Relaxed structures from a DFT study of Mo substituting for Si at the Σ5 (310)[001] symmetric tilt grain boundary in fluorite CoSi2

They can include metastable forms and reference structures, such as a clean host or a free molecule. Learned potentials proposed many of the starting structures, and made any amorphous part.

A periodic cell (58 Co, 1 Mo and 115 Si atoms), relaxed in r2SCAN with the first 30 atoms held:
174
Lattice="10.6311 0 0 0 8.4046 0 0 0 24.8159" pbc="T T T"
Co 2.725 0.786 0.029
Si 3.656 7.072 0.006
Co 8.019 0.847 0.064
Si 0.061 6.964 0.959
Si 1.296 2.67 1.147
Si 9.299 2.707 1.142
Si 6.72 2.503 1.173
Si 3.938 2.69 1.153
Co 5.468 6.508 1.215
Co 7.831 4.404 1.833
Si 4.041 0.046 1.969
Si 6.635 0.032 1.978
Si 9.235 0.237 1.963
Si 1.421 0.259 1.953
Co 2.629 4.325 1.968
Co 8.079 4.057 22.852
Si 1.355 8.123 22.975
Si 9.35 8.109 22.986
Si 1.401 2.174 23.518
Si 9.254 2.189 23.509
Co 5.449 6.568 23.541
Si 6.733 2.352 23.583
Si 3.936 2.537 23.591
Co 0.077 6.292 23.7
Co 10.608 3.738 24.37
Si 6.377 4.64 24.621
Co 4.04 4.792 24.641
Si 8.87 5.306 24.746
Si 1.798 5.151 24.792
Si 7.248 7.15 24.793
Co 5.314 1.772 2.718
Co 10.605 1.851 2.801
Si 1.351 5.987 2.814
Si 9.259 5.994 2.776
Si 3.973 5.964 2.869
Si 6.678 6.002 2.999
Si 6.613 3.475 3.649
Si 9.23 3.523 3.612
Co 2.652 7.709 3.628
Si 1.34 3.501 3.658
Si 3.979 3.463 3.663
Co 8 7.72 3.666
Co 10.594 5.176 4.439
Si 1.309 0.975 4.485
Si 3.996 0.971 4.486
Si 6.618 0.966 4.499
Si 9.304 0.996 4.5
Co 5.301 5.137 4.55
Co 2.656 2.629 5.333
Co 7.945 2.651 5.312
Si 1.315 6.847 5.312
Si 3.973 6.848 5.331
Si 9.297 6.855 5.338
Si 6.632 6.861 5.359
Si 1.308 4.331 6.135
Co 5.3 0.13 6.189
Co 10.617 0.128 6.157
Si 3.965 4.299 6.194
Si 6.639 4.315 6.208
Si 9.29 4.329 6.152
Si 1.318 1.799 7.009
Si 3.954 1.787 7.049
Si 6.641 1.802 7.047
Si 9.269 1.806 7.018
Co 2.644 5.997 7.004
Co 7.965 6.017 7.008
Co -0.001 3.489 7.833
Si 1.317 7.677 7.801
Si 9.266 7.715 7.831
Co 5.305 3.483 7.894
Si 3.979 7.664 7.858
Si 6.613 7.669 7.881
Si 9.33 5.206 8.646
Co 2.587 0.907 8.742
Si 3.924 5.128 8.689
Si 6.688 5.134 8.679
Si 1.3 5.188 8.662
Co 7.949 0.943 8.763
Si 1.28 2.629 9.527
Si 9.311 2.621 9.484
Si 3.9 2.656 9.465
Co 10.625 6.981 9.51
Si 6.637 2.709 9.628
Co 5.296 6.757 9.595
Si 3.949 0.048 10.344
Co 8.132 4.332 10.349
Si 6.586 0.06 10.364
Co 2.552 4.29 10.429
Si 9.282 0.216 10.549
Si 1.264 0.216 10.561
Co 5.155 1.812 11.135
Si 6.679 5.861 11.147
Si 3.891 6.005 11.134
Si 1.336 6.122 11.068
Si 9.243 6.153 11.074
Co 10.555 2.014 11.288
Co 0.001 4.552 11.994
Co 6.545 3.615 12.209
Si 4.202 3.73 12.2
Si 3.344 1.217 12.382
Si 6.992 1.339 12.382
Si 1.748 3.088 12.375
Si 8.796 3.212 12.357
Co 2.601 7.51 12.376
Co 7.921 7.618 12.358
Si 1.329 5.644 13.529
Si 6.663 5.738 13.516
Si 9.329 5.697 13.536
Si 3.934 5.904 13.547
Co 5.167 1.838 13.605
Co 2.845 4.038 14.237
Si 1.506 8.076 14.236
Si 9.14 8.11 14.194
Co 7.936 4.106 14.334
Si 4.02 8.364 14.393
Si 6.59 8.357 14.357
Co 5.322 6.639 15.108
Si 1.524 2.542 15.199
Si 9.143 2.537 15.194
Co 0.028 6.506 15.19
Si 6.61 2.443 15.281
Si 4.01 2.412 15.413
Mo 0.008 0.776 15.707
Co 7.937 0.688 16.042
Si 1.411 4.894 16.041
Co 2.695 0.67 16.097
Si 4.04 4.94 16.053
Si 6.629 4.948 16.06
Si 9.269 4.904 16.058
Co 0.033 3.252 16.872
Si 1.406 7.327 16.881
Si 9.237 7.339 16.864
Si 4.046 7.431 16.918
Si 6.614 7.436 16.895
Co 5.334 3.276 16.986
Co 2.72 5.742 17.74
Si 4.018 1.547 17.79
Si 1.409 1.611 17.78
Si 6.644 1.554 17.753
Si 9.239 1.623 17.757
Co 7.935 5.755 17.75
Co 0.009 8.304 18.43
Si 9.301 4.079 18.543
Si 1.349 4.084 18.568
Si 6.649 4.09 18.643
Co 5.335 8.27 18.62
Si 4.006 4.079 18.651
Co 7.977 2.401 19.449
Si 1.345 6.608 19.404
Si 9.315 6.62 19.395
Co 2.671 2.389 19.454
Si 4.001 6.594 19.485
Si 6.662 6.6 19.48
Si 1.334 0.674 20.215
Si 9.334 0.698 20.191
Co 10.619 4.911 20.21
Si 4.012 0.723 20.308
Si 6.65 0.729 20.292
Co 5.32 4.908 20.355
Si 1.274 3.176 21.072
Si 9.34 3.191 21.092
Si 3.935 3.257 21.131
Si 6.691 3.254 21.134
Co 8.051 7.482 21.146
Co 2.653 7.457 21.161
Co 0 1.367 21.944
Si 6.751 5.731 21.905
Si 9.334 5.729 21.916
Si 1.322 5.752 21.851
Co 5.317 1.623 22.04
Si 3.948 5.681 22.058
Si 6.665 8.315 22.749
Co 2.455 4.047 22.78
Si 4.022 8.316 22.782

A slab (58 Co, 1 Mo and 115 Si atoms, net moment 0.9 μB), relaxed in r2SCAN with the first 30 atoms held:
174
Lattice="10.6311 0 0 0 8.4046 0 0 0 37.41" pbc="T T F"
Co 8.067 4.074 16.045
Si 1.344 8.139 16.164
Si 9.346 8.125 16.172
Si 1.404 2.187 16.713
Si 9.239 2.201 16.705
Co 5.44 6.574 16.734
Si 6.723 2.365 16.77
Si 3.931 2.54 16.78
Co 0.066 6.302 16.896
Co 10.599 3.744 17.556
Si 6.369 4.648 17.812
Co 4.032 4.795 17.834
Si 8.862 5.316 17.937
Co 2.718 0.79 18.036
Si 1.79 5.16 17.973
Si 3.649 7.077 18.015
Si 7.239 7.159 17.986
Co 8.003 0.861 18.071
Si 0.05 6.97 18.975
Si 9.291 2.719 19.149
Si 6.713 2.516 19.182
Si 1.285 2.681 19.154
Si 3.923 2.696 19.159
Co 5.461 6.512 19.225
Co 7.825 4.416 19.842
Si 6.624 0.042 19.986
Si 4.031 0.055 19.976
Si 9.226 0.244 19.969
Si 1.411 0.268 19.961
Co 2.617 4.339 19.97
Si 1.285 5.573 6.784
Si 9.361 5.572 6.789
Co 5.322 1.822 6.914
Si 5.324 4.344 6.982
Si 1.628 7.944 7.343
Si 9.012 7.944 7.347
Co 3.014 4.213 7.549
Co 7.633 4.21 7.549
Si 4.078 8.343 7.577
Si 6.565 8.343 7.582
Co 5.318 6.449 8.228
Si 1.562 2.624 8.278
Si 9.08 2.62 8.279
Co 0.005 6.527 8.491
Si 4.015 2.394 8.564
Si 6.628 2.393 8.565
Mo 0.006 0.822 8.683
Si 1.427 4.924 9.249
Si 9.213 4.925 9.246
Co 2.682 0.68 9.251
Co 7.96 0.679 9.262
Si 4.04 4.908 9.391
Si 6.6 4.908 9.387
Co 0.005 3.259 10.007
Si 4.04 7.407 10.035
Si 6.598 7.408 10.028
Si 1.415 7.367 10.078
Si 9.233 7.366 10.085
Co 5.319 3.214 10.245
Si 1.376 1.631 10.909
Si 9.267 1.636 10.915
Si 3.983 1.509 10.97
Si 6.655 1.513 10.977
Co 2.712 5.759 10.969
Co 7.927 5.76 10.966
Co 0.013 8.335 11.604
Si 1.322 4.079 11.738
Si 9.307 4.075 11.729
Co 5.319 8.238 11.766
Si 3.987 4.082 11.875
Si 6.641 4.091 11.871
Co 2.651 2.383 12.618
Co 7.978 2.401 12.627
Si 1.334 6.626 12.603
Si 9.312 6.636 12.589
Si 3.988 6.595 12.699
Si 6.656 6.602 12.683
Si 1.325 0.688 13.4
Si 9.331 0.712 13.371
Co 10.613 4.92 13.395
Si 4.006 0.719 13.476
Si 6.635 0.722 13.466
Co 5.311 4.917 13.569
Si 1.265 3.183 14.249
Si 9.332 3.204 14.279
Si 3.915 3.255 14.315
Si 6.692 3.256 14.325
Co 8.049 7.498 14.337
Co 2.64 7.472 14.359
Si 1.313 5.761 15.047
Co 10.622 1.385 15.133
Si 6.756 5.745 15.104
Si 9.328 5.74 15.106
Co 5.31 1.627 15.216
Si 3.926 5.69 15.256
Si 6.658 8.325 15.941
Co 2.449 4.047 15.963
Si 4.013 8.327 15.976
Co 5.304 1.787 20.725
Co 10.595 1.866 20.807
Si 1.344 6.004 20.832
Si 9.252 6.011 20.799
Si 3.96 5.981 20.881
Si 6.672 6.019 21.014
Si 9.229 3.545 21.624
Co 2.646 7.728 21.643
Si 1.321 3.53 21.664
Si 3.978 3.489 21.664
Si 6.601 3.497 21.658
Co 7.99 7.737 21.681
Si 1.309 1.005 22.491
Si 3.985 0.997 22.503
Si 6.614 0.993 22.511
Si 9.291 1.024 22.508
Co 10.588 5.203 22.468
Co 5.291 5.163 22.565
Co 2.651 2.677 23.328
Co 7.938 2.69 23.322
Si 1.319 6.87 23.339
Si 3.961 6.874 23.354
Si 6.624 6.886 23.379
Si 9.28 6.878 23.367
Co 5.294 0.155 24.202
Co 10.617 0.16 24.159
Si 3.959 4.335 24.22
Si 6.622 4.341 24.232
Si 1.303 4.363 24.171
Si 9.282 4.357 24.18
Si 1.31 1.843 24.989
Si 9.273 1.843 25.01
Si 3.982 1.857 25.026
Si 6.615 1.855 25.036
Co 7.934 6.032 25.048
Co 2.648 6.025 25.054
Si 1.358 7.763 25.808
Si 9.239 7.758 25.817
Co 5.295 3.548 25.937
Co 10.622 3.508 25.879
Si 3.974 7.72 25.892
Si 6.587 7.698 25.916
Co 2.644 1.033 26.689
Co 7.925 0.999 26.707
Si 1.308 5.205 26.722
Si 9.295 5.205 26.677
Si 3.903 5.183 26.776
Si 6.671 5.194 26.771
Co 10.626 6.972 27.404
Si 9.303 2.638 27.535
Si 1.286 2.661 27.563
Si 3.955 2.695 27.564
Si 6.651 2.716 27.612
Co 5.243 6.834 27.667
Si 1.266 0.211 28.345
Si 6.637 0.119 28.397
Si 3.932 0.202 28.386
Si 9.239 0.173 28.419
Co 8.121 4.363 28.449
Co 2.523 4.35 28.565
Si 9.394 6.152 29.03
Si 1.229 6.143 29.167
Co 5.305 1.801 29.27
Co 10.579 1.846 29.299
Si 6.543 5.895 29.251
Si 3.79 6.162 29.255
Si 4.199 3.628 29.944
Co 10.581 4.327 30.048
Co 2.516 7.828 30.049
Si 8.759 2.902 30.14
Co 7.923 7.54 30.076
Si 1.772 2.872 30.152
Co 6.561 3.639 30.224
Si 6.992 1.158 30.643
Si 3.637 1.241 30.692
Si 8.254 5.232 30.915

A slab (58 Co, 1 Mo and 115 Si atoms, net moment 1.6 μB), relaxed in r2SCAN with the first 30 atoms held:
174
Lattice="10.6311 0 0 0 8.4046 0 0 0 37.41" pbc="T T F"
Co 8.067 4.074 16.045
Si 1.344 8.139 16.164
Si 9.346 8.125 16.172
Si 1.404 2.187 16.713
Si 9.239 2.201 16.705
Co 5.44 6.574 16.734
Si 6.723 2.365 16.77
Si 3.931 2.54 16.78
Co 0.066 6.302 16.896
Co 10.599 3.744 17.556
Si 6.369 4.648 17.812
Co 4.032 4.795 17.834
Si 8.862 5.316 17.937
Co 2.718 0.79 18.036
Si 1.79 5.16 17.973
Si 3.649 7.077 18.015
Si 7.239 7.159 17.986
Co 8.003 0.861 18.071
Si 0.05 6.97 18.975
Si 9.291 2.719 19.149
Si 6.713 2.516 19.182
Si 1.285 2.681 19.154
Si 3.923 2.696 19.159
Co 5.461 6.512 19.225
Co 7.825 4.416 19.842
Si 6.624 0.042 19.986
Si 4.031 0.055 19.976
Si 9.226 0.244 19.969
Si 1.411 0.268 19.961
Co 2.617 4.339 19.97
Si 10.557 1.49 6.513
Mo 2.418 1.647 6.64
Co 5.292 1.579 6.79
Si 1.239 5.68 6.838
Si 9.389 5.737 6.809
Si 3.854 5.719 6.884
Co 2.611 4.04 7.534
Si 9.215 8.157 7.513
Si 4.042 8.296 7.507
Co 7.981 4.125 7.565
Si 1.421 8.037 7.555
Si 6.641 8.36 7.615
Co 5.313 6.605 8.288
Si 4.07 2.445 8.444
Si 6.658 2.433 8.376
Si 9.244 2.459 8.406
Si 1.248 2.463 8.532
Co 0.001 6.646 8.547
Co 2.681 0.721 9.181
Si 6.651 4.948 9.206
Co 7.994 0.728 9.251
Si 1.339 4.938 9.294
Si 3.984 4.921 9.252
Si 9.263 4.938 9.252
Si 6.632 7.437 10.048
Co 5.316 3.266 10.11
Co 10.608 3.253 10.093
Si 4.016 7.442 10.052
Si 1.383 7.476 10.144
Si 9.278 7.471 10.153
Si 1.342 1.545 10.932
Si 3.986 1.552 10.912
Si 6.653 1.576 10.923
Si 9.3 1.562 10.948
Co 2.699 5.774 10.941
Co 7.938 5.774 10.939
Si 1.348 4.079 11.771
Si 3.996 4.081 11.805
Si 6.629 4.093 11.785
Si 9.267 4.079 11.764
Co 0.025 8.287 11.799
Co 5.319 8.278 11.753
Co 2.667 2.375 12.6
Co 7.958 2.405 12.623
Si 1.353 6.594 12.636
Si 9.296 6.606 12.618
Si 3.996 6.608 12.665
Si 6.651 6.613 12.656
Si 9.291 0.725 13.426
Co 10.614 4.896 13.416
Si 1.368 0.692 13.46
Si 4.016 0.725 13.473
Si 6.625 0.732 13.46
Co 5.31 4.916 13.514
Si 1.279 3.172 14.246
Si 9.321 3.197 14.281
Si 3.929 3.257 14.289
Si 6.679 3.261 14.307
Co 8.016 7.489 14.347
Co 2.677 7.459 14.369
Si 6.729 5.727 15.085
Si 9.319 5.746 15.105
Si 1.322 5.763 15.055
Co 10.623 1.395 15.155
Co 5.309 1.635 15.222
Si 3.953 5.673 15.245
Si 6.649 8.331 15.945
Co 2.459 4.046 15.96
Si 4.024 8.332 15.981
Co 5.303 1.789 20.726
Co 10.597 1.864 20.807
Si 1.345 6.005 20.828
Si 9.249 6.012 20.795
Si 3.964 5.98 20.882
Si 6.672 6.018 21.015
Si 9.23 3.544 21.62
Co 2.645 7.73 21.638
Si 1.321 3.528 21.666
Si 3.974 3.486 21.673
Si 6.604 3.496 21.66
Co 7.992 7.736 21.682
Si 1.302 1.001 22.499
Si 3.981 1 22.503
Si 6.616 0.992 22.506
Si 9.297 1.018 22.511
Co 10.585 5.202 22.461
Co 5.295 5.161 22.569
Co 2.64 2.672 23.343
Co 7.946 2.684 23.318
Si 1.303 6.88 23.324
Si 3.969 6.88 23.339
Si 6.636 6.88 23.385
Si 9.281 6.876 23.372
Co 5.299 0.157 24.192
Co 10.606 0.156 24.173
Si 3.966 4.324 24.219
Si 6.637 4.34 24.227
Si 1.29 4.362 24.172
Si 9.282 4.358 24.175
Si 1.282 1.849 25.004
Si 3.967 1.832 25.036
Si 6.64 1.828 25.033
Si 9.269 1.84 25.023
Co 2.636 6.041 25.007
Co 7.959 6.027 25.064
Si 1.313 7.723 25.831
Co 5.33 3.497 25.92
Co 10.59 3.526 25.886
Si 3.964 7.726 25.873
Si 6.622 7.718 25.888
Si 9.264 7.75 25.86
Si 3.983 5.212 26.649
Co 2.587 0.99 26.689
Co 7.949 1.008 26.741
Si 1.276 5.245 26.678
Si 9.283 5.209 26.739
Si 6.678 5.163 26.754
Si 3.953 2.629 27.533
Co 10.624 6.975 27.516
Si 1.277 2.663 27.564
Si 9.286 2.677 27.562
Co 5.298 6.85 27.568
Si 6.611 2.685 27.653
Co 2.648 4.369 28.24
Si 6.626 0.127 28.388
Si 3.917 0.159 28.374
Si 9.246 0.223 28.513
Si 1.249 0.263 28.48
Co 8.051 4.362 28.512
Si 9.337 6.186 29.111
Si 1.24 5.94 29.242
Si 6.504 5.942 29.211
Si 3.912 5.986 29.187
Co 5.231 1.757 29.257
Co 10.553 1.982 29.346
Si 3.996 3.534 29.922
Si 1.57 3.412 30.01
Co 2.596 7.637 29.995
Co 7.835 7.575 30.106
Si 8.649 2.879 30.221
Co 6.411 3.601 30.23
Co 10.231 4.48 30.305
Si 6.894 1.191 30.656
Si 8.03 5.267 30.952

A slab (58 Co and 116 Si atoms, net moment 0.6 μB), relaxed in r2SCAN with the first 30 atoms held:
174
Lattice="10.6311 0 0 0 8.4046 0 0 0 37.41" pbc="T T F"
Co 8.067 4.074 16.045
Si 1.344 8.139 16.164
Si 9.346 8.125 16.172
Si 1.404 2.187 16.713
Si 9.239 2.201 16.705
Co 5.44 6.574 16.734
Si 6.723 2.365 16.77
Si 3.931 2.54 16.78
Co 0.066 6.302 16.896
Co 10.599 3.744 17.556
Si 6.369 4.648 17.812
Co 4.032 4.795 17.834
Si 8.862 5.316 17.937
Co 2.718 0.79 18.036
Si 1.79 5.16 17.973
Si 3.649 7.077 18.015
Si 7.239 7.159 17.986
Co 8.003 0.861 18.071
Si 0.05 6.97 18.975
Si 9.291 2.719 19.149
Si 6.713 2.516 19.182
Si 1.285 2.681 19.154
Si 3.923 2.696 19.159
Co 5.461 6.512 19.225
Co 7.825 4.416 19.842
Si 6.624 0.042 19.986
Si 4.031 0.055 19.976
Si 9.226 0.244 19.969
Si 1.411 0.268 19.961
Co 2.617 4.339 19.97
Si 10.629 1.377 6.42
Si 2.621 1.759 6.606
Co 4.968 1.564 6.839
Si 9.432 5.722 6.792
Si 3.906 5.621 6.873
Si 1.245 5.653 6.876
Co 2.647 3.939 7.531
Si 9.294 8.053 7.527
Si 6.463 0.006 7.647
Co 7.973 4.131 7.559
Si 1.339 8.065 7.618
Si 3.936 8.169 7.567
Si 6.585 2.459 8.32
Co 5.304 6.575 8.302
Si 9.269 2.483 8.363
Si 1.197 2.408 8.496
Si 4.053 2.477 8.605
Co 0.039 6.549 8.631
Co 2.643 0.742 9.147
Co 7.998 0.724 9.099
Si 6.644 4.928 9.223
Si 1.39 4.862 9.29
Si 3.998 4.899 9.273
Si 9.235 4.918 9.254
Si 6.641 7.447 10.037
Co 10.583 3.257 10.095
Si 4.01 7.442 10.068
Si 9.275 7.485 10.123
Co 5.353 3.264 10.177
Si 1.38 7.468 10.161
Si 3.988 1.544 10.938
Si 1.324 1.562 10.924
Si 6.68 1.556 10.888
Si 9.281 1.552 10.9
Co 2.71 5.768 10.943
Co 7.935 5.798 10.938
Co 5.331 8.277 11.742
Si 1.342 4.074 11.769
Si 4.001 4.081 11.828
Si 6.652 4.109 11.815
Si 9.264 4.086 11.762
Co 0.011 8.298 11.787
Co 2.659 2.369 12.599
Co 7.97 2.388 12.608
Si 1.35 6.597 12.634
Si 9.298 6.613 12.619
Si 4.003 6.605 12.671
Si 6.651 6.615 12.667
Si 9.296 0.718 13.425
Co 10.612 4.902 13.416
Si 1.361 0.686 13.462
Si 4.019 0.722 13.472
Si 6.627 0.73 13.457
Co 5.315 4.917 13.532
Si 1.276 3.175 14.245
Si 9.322 3.195 14.276
Si 3.925 3.254 14.293
Si 6.689 3.255 14.304
Co 8.017 7.489 14.348
Co 2.679 7.458 14.366
Si 6.734 5.727 15.095
Si 9.321 5.748 15.106
Si 1.324 5.762 15.054
Co 10.623 1.396 15.156
Co 5.31 1.635 15.22
Si 3.949 5.672 15.251
Si 6.649 8.331 15.944
Co 2.457 4.045 15.96
Si 4.025 8.332 15.981
Co 5.303 1.789 20.726
Co 10.597 1.864 20.808
Si 1.344 6.005 20.828
Si 9.249 6.012 20.795
Si 3.964 5.98 20.882
Si 6.672 6.018 21.015
Si 9.23 3.544 21.62
Co 2.645 7.73 21.638
Si 1.321 3.528 21.666
Si 3.974 3.486 21.673
Si 6.604 3.496 21.659
Co 7.992 7.737 21.682
Si 1.302 1.002 22.5
Si 3.981 1.001 22.503
Si 6.616 0.992 22.507
Si 9.296 1.019 22.511
Co 10.585 5.203 22.461
Co 5.295 5.162 22.569
Co 2.639 2.673 23.344
Co 7.946 2.685 23.318
Si 1.302 6.881 23.324
Si 3.969 6.881 23.339
Si 6.636 6.881 23.386
Si 9.28 6.877 23.372
Co 5.298 0.158 24.193
Co 10.606 0.157 24.173
Si 3.966 4.326 24.219
Si 6.637 4.341 24.227
Si 1.289 4.364 24.172
Si 9.281 4.359 24.175
Si 3.967 1.834 25.037
Si 6.639 1.829 25.032
Si 9.269 1.841 25.022
Si 1.282 1.85 25.005
Co 2.636 6.043 25.007
Co 7.958 6.028 25.064
Si 1.313 7.725 25.831
Co 5.329 3.499 25.92
Co 10.589 3.527 25.887
Si 3.963 7.728 25.874
Si 6.621 7.72 25.889
Si 9.264 7.752 25.86
Si 3.984 5.215 26.649
Co 2.586 0.991 26.69
Co 7.948 1.009 26.74
Si 1.274 5.247 26.676
Si 9.283 5.211 26.74
Si 6.676 5.166 26.755
Si 3.952 2.631 27.534
Co 10.624 6.977 27.517
Si 1.275 2.663 27.565
Si 9.284 2.679 27.563
Co 5.298 6.853 27.572
Si 6.611 2.687 27.651
Co 2.646 4.37 28.235
Si 6.625 0.132 28.39
Si 3.917 0.163 28.377
Si 9.246 0.226 28.512
Si 1.249 0.266 28.483
Co 8.049 4.364 28.514
Si 9.337 6.188 29.111
Si 1.239 5.939 29.241
Si 3.914 5.983 29.189
Si 6.509 5.95 29.21
Co 5.231 1.764 29.257
Co 10.551 1.985 29.346
Si 3.992 3.538 29.925
Si 1.57 3.417 30.01
Co 2.596 7.635 29.996
Co 7.837 7.582 30.108
Si 8.649 2.882 30.224
Co 6.41 3.609 30.232
Co 10.23 4.484 30.31
Si 6.894 1.196 30.656
Si 8.032 5.272 30.953

A slab (58 Co, 1 Mo and 115 Si atoms, net moment 1.9 μB), relaxed in r2SCAN with the first 30 atoms held:
174
Lattice="10.6311 0 0 0 8.4046 0 0 0 37.41" pbc="T T F"
Co 8.067 4.074 16.045
Si 1.344 8.139 16.164
Si 9.346 8.125 16.172
Si 1.404 2.187 16.713
Si 9.239 2.201 16.705
Co 5.44 6.574 16.734
Si 6.723 2.365 16.77
Si 3.931 2.54 16.78
Co 0.066 6.302 16.896
Co 10.599 3.744 17.556
Si 6.369 4.648 17.812
Co 4.032 4.795 17.834
Si 8.862 5.316 17.937
Co 2.718 0.79 18.036
Si 1.79 5.16 17.973
Si 3.649 7.077 18.015
Si 7.239 7.159 17.986
Co 8.003 0.861 18.071
Si 0.05 6.97 18.975
Si 9.291 2.719 19.149
Si 6.713 2.516 19.182
Si 1.285 2.681 19.154
Si 3.923 2.696 19.159
Co 5.461 6.512 19.225
Co 7.825 4.416 19.842
Si 6.624 0.042 19.986
Si 4.031 0.055 19.976
Si 9.226 0.244 19.969
Si 1.411 0.268 19.961
Co 2.617 4.339 19.97
Si 10.557 1.491 6.513
Mo 2.419 1.645 6.641
Co 5.294 1.578 6.789
Si 1.24 5.679 6.838
Si 9.39 5.737 6.809
Si 3.854 5.719 6.884
Co 2.612 4.039 7.534
Si 9.216 8.156 7.513
Si 4.043 8.296 7.507
Co 7.982 4.124 7.564
Si 1.42 8.036 7.555
Si 6.643 8.359 7.615
Co 5.313 6.605 8.287
Si 4.07 2.444 8.444
Si 6.659 2.433 8.377
Si 9.245 2.459 8.406
Si 1.248 2.463 8.532
Co 0.001 6.645 8.548
Co 2.681 0.721 9.181
Si 6.652 4.948 9.205
Co 7.994 0.727 9.251
Si 1.34 4.937 9.294
Si 3.984 4.921 9.252
Si 9.263 4.937 9.251
Si 6.632 7.437 10.048
Co 5.317 3.266 10.11
Co 10.608 3.253 10.093
Si 4.016 7.441 10.052
Si 1.383 7.476 10.144
Si 9.278 7.471 10.153
Si 1.342 1.545 10.932
Si 3.987 1.551 10.912
Si 6.654 1.575 10.923
Si 9.3 1.562 10.948
Co 2.7 5.774 10.941
Co 7.939 5.773 10.939
Si 1.348 4.079 11.771
Si 3.996 4.08 11.804
Si 6.629 4.093 11.784
Si 9.267 4.079 11.764
Co 0.025 8.287 11.799
Co 5.32 8.277 11.753
Co 2.668 2.374 12.6
Co 7.958 2.405 12.623
Si 1.353 6.593 12.636
Si 9.296 6.606 12.618
Si 3.996 6.608 12.665
Si 6.651 6.613 12.655
Si 9.291 0.724 13.426
Co 10.614 4.896 13.416
Si 1.368 0.692 13.459
Si 4.017 0.725 13.473
Si 6.625 0.731 13.46
Co 5.31 4.916 13.514
Si 1.279 3.172 14.246
Si 9.321 3.197 14.281
Si 3.93 3.257 14.289
Si 6.679 3.261 14.307
Co 8.016 7.489 14.347
Co 2.677 7.459 14.369
Si 6.729 5.726 15.085
Si 9.319 5.746 15.105
Si 1.322 5.763 15.055
Co 10.623 1.395 15.155
Co 5.31 1.635 15.222
Si 3.953 5.673 15.245
Si 6.649 8.331 15.945
Co 2.459 4.046 15.959
Si 4.024 8.332 15.981
Co 5.304 1.788 20.725
Co 10.595 1.865 20.806
Si 1.345 6.005 20.829
Si 9.25 6.01 20.796
Si 3.964 5.98 20.884
Si 6.669 6.015 21.016
Si 9.227 3.544 21.624
Co 2.646 7.728 21.642
Si 1.322 3.529 21.663
Si 3.978 3.488 21.667
Si 6.601 3.497 21.661
Co 7.989 7.736 21.68
Si 1.308 1.007 22.491
Si 3.986 0.998 22.503
Si 6.615 0.992 22.507
Si 9.29 1.024 22.506
Co 10.589 5.201 22.464
Co 5.291 5.16 22.573
Co 2.651 2.678 23.334
Co 7.936 2.687 23.325
Si 1.315 6.872 23.334
Si 3.964 6.876 23.354
Si 6.627 6.884 23.381
Si 9.283 6.876 23.363
Co 5.3 0.159 24.199
Co 10.611 0.16 24.155
Si 3.963 4.332 24.232
Si 6.619 4.334 24.242
Si 1.298 4.362 24.17
Si 9.282 4.355 24.175
Si 1.296 1.848 24.987
Si 6.623 1.847 25.046
Si 9.27 1.841 25.015
Si 3.982 1.85 25.026
Co 2.642 6.026 25.045
Co 7.947 6.026 25.042
Si 1.345 7.754 25.802
Si 9.246 7.754 25.819
Co 10.609 3.514 25.876
Si 3.974 7.717 25.882
Si 6.611 7.705 25.901
Co 5.294 3.526 25.956
Co 2.626 1.021 26.669
Co 7.943 1.003 26.73
Si 1.29 5.225 26.706
Si 9.298 5.215 26.696
Si 3.895 5.171 26.764
Si 6.69 5.171 26.758
Co 10.629 6.997 27.43
Si 1.284 2.665 27.554
Si 3.919 2.686 27.584
Si 6.643 2.697 27.631
Si 9.313 2.653 27.558
Co 5.278 6.808 27.593
Si 3.975 0.19 28.335
Si 6.64 0.093 28.388
Si 1.287 0.226 28.385
Si 9.261 0.199 28.463
Co 2.491 4.375 28.506
Co 8.101 4.37 28.467
Si 9.404 6.171 29.052
Co 5.295 1.781 29.232
Si 6.533 5.907 29.234
Si 3.883 6.061 29.249
Si 1.276 6.185 29.18
Co 0.005 1.871 29.332
Si 4.12 3.561 29.971
Co 10.583 4.379 30.041
Co 2.65 7.819 29.985
Si 8.786 2.911 30.136
Co 7.911 7.55 30.086
Si 1.792 2.935 30.163
Co 6.545 3.582 30.237
Si 6.985 1.187 30.612
Si 8.226 5.234 30.911
